Calculated properties

1. TaTiRu4Rh2Al4 (I4mm, #107): LAK (remark: doubtful: it includes the strain energy of another functional's geometry) mixing enthalpy with respect to P4mm TiRu2RhAl2 and P4mm TaRu2RhAl2 -16.36 meV/atom